Calculated properties

We ran PBEsol+D3(BJ) on RbPbI$_2$Br (Pmmm, no. 47) (under an applied pressure of 6 GPa) and found that its m$_h$* (harmonic average over directions) is 0.192 m_0.